Calculated properties

| crystal | symmetry | method | undoped Seebeck coefficient (900 K) [μV/K] |
|---|---|---|---|
| IrSi3P3 | P21 | r2SCAN + SOC | -386 |